Task: estimate the RPBE at r²SCAN's lattice result for the (N_O–S_O) defect complex in α-quartz SiO₂ (q = +1, point group C1).
Answer: N–S bond length at the defect 1.748 Å

Q: What does r²SCAN + one-dimensional multiphonon theory with HSE06 coupling give for V_Zn in monoclinic Ga1 In1 O4 Zn1 [P2/m] (cation-ordered structure, total magnetic moment 1 μB for q = +1 and 0 μB for q = 0) (remark: one charge is never the lowest (negative U); from an extrapolated curve; other routes probably dominate; such values missed their lab check badly, and real capture can be far faster)?
A: The direct NMP electron capture cross section, 300 K, charge state +1 is 3.3e-15 cm².

Q: What does hybrid DFT (HSE06) give for Hf on B's site in h-BN [P63/mmc] (remark: this method missed its lab check)?
A: The most positive stable charge is 1 e and the lower limit of the stable charge states is -1 e.

Q: What does PBEsol (partly with r²SCAN force constants) + T-matrix and Boltzmann transport give for Fe on Ga's site in beta-Ga2O3 [C2/m] (octahedral Ga site, neutral, 5 unpaired electrons, 1e20 defects/cm³, averaged over directions) (remark: the same calculation in r2SCAN missed its lab check; leaves out scattering by the defect's spin or reorientation; the change in the bonds probably reaches beyond the atoms calculated)?
A: The κ_lat at 300 K with boundary scattering (L = 20 nm) is 5.77 W/mK, the κ_lat at 300 K with boundary scattering (L = 100 nm) is 9.42 W/mK and the κ_lat at 300 K with boundary scattering (L = 1000 nm) is 14.1 W/mK.

Q: What does transition-state theory on rev-vdW-DF2//r²SCAN+rVV10 give for the reaction O-H* + WCl5 → O-WCl4* + HCl on Cu₂O(100) with bridging OH at an areal density of 5.6/nm², standing in for copper's native oxide (1.43 nm² supercell, gas pressure 10 Pa) (remark: this method missed its lab check on sticking probabilities; a lower, reacted state exists; an electron probably moves on adsorption; includes a rearrangement of the surface; with estimated vibrations)?
A: The Arrhenius activation energy of the reaction from the adsorbed state at 250 °C is 0.27 eV and the lg(k/s⁻¹) for the reaction starting from the adsorbed state, 250 °C is 10.8.

Task: estimate the r²SCAN+rVV10 result for the etch step CHF3(g) → CHF2 (on 1 Cu) + F (on 3 Cu) (CHF3 breaking its C-F bond) on bare Cu(111) (0.88 nm² cell).
Answer: Bader charge of the reacting C atom at the transition state 1.48 e and Bader charge of the reacting F atom at the transition state -0.70 e

Q: What does DFT (r2SCAN) give for Tiᵢ in Ga1 N1 (remark: this charge state isn't settled)?
A: The Ti–N nearest-neighbour bond length for charge +1 is 1.96 Å.

Q: What does PBEsol ΔSCF on r²SCAN+rVV10 geometries give for a C atom (bonded to 2 C and O) of intact adsorbed acetylacetone (enol) on hydroxylated monoclinic ZrO₂(-111) surface (4.5 bridging OH/nm²) (surface concentration Γ = 0.75 nm⁻²) (remark: its lab check passed, but had no case like this; at best metastable, as a reacted form is lower; a bond of the surface opens)?
A: The C 1s core-level binding energy (CLBE, from the surface's pre-adsorption vacuum level, aligned to one measured peak) is 291.56 eV.

Q: What does DD-PBE0 on HSE06 geometries give for interstitial H in zinc-blende SiGe [F-43m] (an ordered alloy, charge 0, spin 1/2, about C3v symmetry) (remark: this charge is never the stable one; probably depends on the cell's size; sensitive to the k-mesh)?
A: The net unpaired spin on all germanium atoms combined is 0.54 electrons, the net unpaired spin on all hydrogen atoms combined is 0.03 electrons and the net unpaired spin on all silicon atoms combined is 0.43 electrons.

Task: estimate the hybrid DFT (HSE06) result for an O atom (bonded to 3 Al at 1.77 to 2.12 Å; 2.8 Å from the defect's centre; 2.7 Å into the amorphous Al2O3 from the interface) at an O vacancy (charge 0; 3.3 Å into the amorphous Al2O3 from the interface) in a stack of Al₂O₃ film on a cation-terminated (001) In₀.₅Ga₀.₅As substrate (remark: one small model of the interface; the alloy is an ordered stand-in).
Answer: q_IAO(O) in the ground state -0.90 e

Q: What does hybrid DFT (HSE06) give for Asᵢ in cubic Sc₂O₃ (chemical potentials referenced to the elemental phases) (remark: a lower state may be missing; the guest may have taken a host atom's site; not checked against measurements)?
A: The formation energy at the VBM for charge state -3 is 18.48 eV.

Q: What does binary-encounter-Bethe (BEB) theory on Hartree-Fock orbitals with an ωB97M-V threshold give for gaseous YCl2(OiPr) (name: dichloro(isopropoxo)yttrium) (remark: not checked against measurements; Hartree-Fock's electronic state may differ from DFT's)?
A: The electron-impact TICS at 12 eV is 0.200 Å², the electron-impact TICS at 15 eV is 2.29 Å², the electron-impact TICS at 20 eV is 6.74 Å², the electron-impact TICS at 30 eV is 12.8 Å², the electron-impact TICS at 50 eV is 18.0 Å² and the electron-impact TICS at 70 eV is 19.2 Å².

Q: What does scalar-relativistic Hartree-Fock give for an isolated system of one neutral neon atom and one neutral scandium atom (lowest-energy electronic solution found, classical scattering integral over the repulsive part of the pair potential, energy as E_CM) (remark: not checked against measurements)?
A: The diffusion cross section at 100 eV is 2.62 Å², the diffusion cross section at 300 eV is 1.38 Å², the diffusion cross section at 1000 eV is 0.657 Å² and the diffusion cross section at 3000 eV is 0.272 Å².

Task: estimate the DFT (PBEsol) result for the polar Pca2₁ phase of ZrO₂ with 6.25 cat.% Al and compensating vacancies on 1.56% of O sites ((001) film, -1% biaxial strain, Zr₃₀Al₂O₆₃ SQS cell, homogeneous polarization switching via the tetragonal phase) (remark: the same calculation in r2SCAN+rVV10 missed its lab check; real films switch at far lower fields).
Answer: intrinsic coercive field for forward switching, from the steepest slope of the energy path 8.7 MV/cm and E_c,int from the path's maximum slope, backward direction 5.8 MV/cm

Q: What does a mean-field microkinetic model on r²SCAN+rVV10//rev-vdW-DF2 (worse than guessing on published processes) give for NiSi₂ thermal ALD (Ni(Me-amd)2/purge/SiH₃CH₃/purge) on the Si-terminated (111) surface of NiSi₂ (doses: 10 Pa for 2 s then 100 Pa for 10 s, with 5 s purges, Me-amd: N,N'-dimethylacetamidinate) (remark: this model missed its lab check; growth from the precursor alone may be false; the precursor already loosens a ligand as it lands; the model has no sink for the precursor's carbon, so any that stays limits growth; saturation is unsure, as dense layers rebuild the surface; self-limited growth, with solid C favoured; the amount may depend on the film's assumed reach)?
A: The net GPC (Ni, 400 °C) is 22 atoms/nm² and the net GPC (Si, 400 °C) is 41 atoms/nm².

Q: What does HISS give for Reᵢ in Si (total magnetic moment 0 μB for q = +1 and 1 μB for q = 0) (remark: such values missed their lab check)?
A: The E(q = +1, R_eq of q = 0) − E(q = +1, R_eq of q = +1) is 0.02 eV, the Huang–Rhys factor in charge state +1, starting from the geometry of charge state 0 is 0.69, the effective vibrational quantum ħΩ at charge +1 along the generalized coordinate Q between charge states +1 and 0 is 32 meV, the E(q = 0, R_eq of q = +1) − E(q = 0, R_eq of q = 0) is 0.02 eV, the Huang–Rhys factor in charge state 0, starting from the geometry of charge state +1 is 0.67 and the effective vibrational quantum ħΩ at charge 0 along the generalized coordinate Q between charge states +1 and 0 is 32 meV.

Q: What does DFT (r2SCAN) give for Ta_Hf in monoclinic HfO₂ (total magnetic moment 1 μB for q = 0 and 2 μB for q = -1) (remark: this method missed its lab check)?
A: The acceptor level (0/-1) above E_v is 4.34 eV and the acceptor level (0/-1) below E_c is 0.25 eV.

Q: What does DFT (r2SCAN) give for interstitial H near the interface of pseudomorphic Si on Si0.75Ge0.25(001) (in Si₀.₇₅Ge₀.₂₅, 8.2 Å from interface 1, bonds to 2 Si in charge state +1, to 1 Si in charge state -1) (remark: one site in one model; the same calculation in HSE06 missed its lab check)?
A: The energy of the +1/-1 transition level relative to the valence-band edge of Si₀.₇₅Ge₀.₂₅ is 0.32 eV.

Task: estimate the DFT (PBEsol) result for diffusion of interstitial helium in cubic diamond (C) (path: the lowest for long-range travel, charge 0).
Answer: migration energy 2.24 eV

Q: What does DFT (r2SCAN) give for W at the Ru(0001)/N-terminated WC-type TaN(0001) coincidence interface (solute at its lowest-energy site, one per 1.01 nm², with TaN strained 2.2% and 2.2% to fit a 16:13 surface-cell match at 13.9° rotation) (remark: an idealized interface, with no sites tried inside the TaN)?
A: The distance between the tungsten solute and its closest nitrogen neighbor is 2.05 Å, the distance between the tungsten solute and its closest ruthenium neighbor is 2.62 Å, the Bader charge on the W solute atom is 1.35 e, the μ_Hirshfeld(W solute) is 0.00 Bohr magnetons and the V_Voronoi of the W solute is 12.4 Å³.

Q: What does ωB97M-V/C-PCM//B3LYP-D4 give for the oxidation of the Ge–H bond in the germanium cluster model GeH₂(GeH₃)-H by HO₂⁻ in water (concerted oxidation with 3 additional explicit waters, etchant concentration 1 mol L⁻¹) (remark: this method missed its lab check; B3LYP-D4 and ωB97M-V disagree, so the saddle may be misplaced; probably too high, as this functional overestimates saddles with a long O-O bond; ωB97M-V's barriers for Ge and SiGe are far above those from measured etch rates)?
A: The Δ‡G at 25 °C (greatest increase from the reactants or any preceding local minimum) is 152.5 kJ/mol and the log10 of the Eyring rate constant per bond (s⁻¹) at 25 °C and 1 M etchant is -13.9.

Q: What does RPBE//rev-vdW-DF2 give for SiH2CH3 adsorbed on Co(0001) (remark: the same calculation in rev-vdW-DF2 missed its lab check)?
A: The formation energy E_f with respect to gaseous CH₄, SiH₄ and H₂ is -0.66 eV.

Q: What does ωB97M-V//ωB97X-D3(BJ) give for gaseous HfCl3(O2CH) (name: trichloro(formato)hafnium) (remark: not checked against measurements)?
A: The IE_v is 11.54 eV, the adiabatic ionization potential is 10.60 eV, the EA_v is 0.56 eV, the AEA is 1.03 eV and the vertical detachment energy (VDE) of the anion is 2.51 eV.

Q: What does B2GP-PLYP-D3(BJ)//ωB97X-D3(BJ) give for the gas-phase ion-pair formation e⁻ + ZrEtCl → ZrEt⁺ (rearranged) + Cl⁻ + e⁻ (remark: not checked against measurements; a ground state's spin is unsure)?
A: The thermochemical threshold at 0 K is 7.59 eV.

Task: estimate the RPBE result for a single Si adatom on bare TiN(100) (remark: not checked against measurements).
Answer: energy of adsorption from the free atom (negative for stable adsorption) -3.443 eV

Q: What does transition-state theory on rev-vdW-DF2//r²SCAN+rVV10 give for the reaction HfCp2Cl2 → C10H9Cl2Hf* + H* (by C-H scission; HfCp2Cl2 = dichlorobis(cyclopentadienyl)hafnium) at a full inhibitor layer of (dimethylamino)trimethylsilane (bound by SiMe3(NMe2) → SiC5H14N* + ½ H2; 1.9 per nm²) on Ru (0001), bare (1.57 nm² supercell, gas pressure 10 Pa) (remark: not checked against measurements; an unconfirmed saddle; assumes that the H is carried off; the inhibitors move aside, over an unknown barrier; with estimated vibrations)?
A: The log10 of the site-normalized net reaction rate in s⁻¹ at 150 °C, with competing channels neglected is 1.3, the log10 of the site-normalized net reaction rate in s⁻¹ at 250 °C, with competing channels neglected is 0.7 and the log10 of the site-normalized net reaction rate in s⁻¹ at 350 °C, with competing channels neglected is 0.3.

Task: estimate the BEEF-vdW on rev-vdW-DF2 geometries result for an ordered monolayer of the thiol C6H5F9S (R-SH → RS* + H*, R = 1H,1H,2H,2H-perfluorohexyl, H* on a surface anion) on bare monoclinic WO3(001) (1.84 molecules per nm², 1 per cell) (remark: not checked against measurements; protons moved, so the layer isn't quite the equation's product).
Answer: SAM formation energy per molecule vs the unfunctionalized surface and gas-phase precursor (negative if exothermic) -0.99 eV

Q: What does RPBE on rescaled r²SCAN geometries give for a free-standing [111] nanowire (d = 1.33 nm) of cubic Al1 Ir1 [Pm-3m] (wire stoichiometry Al₂₇Ir₂₇, 54 atoms in the 1D unit cell) (remark: functionals differ widely on its moments; its moments gain little, and may vanish with more k-points)?
A: The largest atomic moment, m_max is 0.00 Bohr magnetons.

Q: What does r²SCAN+rVV10 give for a gallium dangling bond back-bonded to three nitrogen atoms near the interface of Al₂O₃ with the (0001) surface of Al₀.₂₅Ga₀.₇₅N (0.9 Å into the Al0.25Ga0.75N from interface 1, the Ga face, (0001), of Al0.25Ga0.75N against Al2O3, total charge 0, reaction: Ga• + HF → Ga-F + H) (remark: one path at one site in one model; the released atom ends up bonded, not free; the reactants have a lower arrangement; not checked against measurements)?
A: The forward barrier height is 0.77 eV and the reaction energy (negative = exothermic) is 0.15 eV.

Q: What does PBEsol (partly with r²SCAN force constants) + T-matrix and Boltzmann transport give for Siᵢ in alpha-Al₂O₃ [R-3c] (charge state +4, free-carrier scattering neglected, defect concentration 1 × 10²⁰ cm⁻³) (remark: the same calculation in r2SCAN missed its lab check on dopants that give free carriers; the defect's scattering is probably a little low)?
A: The average rate of phonon scattering by defects at 2 THz is 3.0 ns⁻¹, the average rate of phonon scattering by defects at 3 THz is 16 ns⁻¹, the average rate of phonon scattering by defects at 4 THz is 51 ns⁻¹, the average rate of phonon scattering by defects at 6 THz is 330 ns⁻¹, the average rate of phonon scattering by defects at 8 THz is 250 ns⁻¹ and the average rate of phonon scattering by defects at 12 THz is 280 ns⁻¹.

Q: What does ωB97M-V//PBE0-D3(BJ) give for the gas-phase reaction AlH2Br → AlH + HBr (remark: not checked against measurements)?
A: The ΔH‡_298K for a single step is 282.7 kJ/mol, the single-step Gibbs free energy barrier at 298 K and 1 bar is 279 kJ/mol, the single-step Gibbs free energy barrier at 500 K and 1 bar is 277 kJ/mol and the single-step Gibbs free energy barrier at 700 K and 1 bar is 275 kJ/mol.

Task: estimate the harmonic transition-state theory on r²SCAN+rVV10//rev-vdW-DF2 result for the WO₂Cl₂* + Si* → WO₂Cl* + SiCl* step on the (110) surface of W (remark: the same calculation in rev-vdW-DF2 missed its lab check on barriers; a pose with a barely broken bond is lower).
Answer: log10 k_fwd (s⁻¹ per site, unit coverages) at 200 °C 5.5, log10 k_fwd (s⁻¹ per site, unit coverages) at 300 °C 6.8 and log10 k_fwd (s⁻¹ per site, unit coverages) at 400 °C 7.7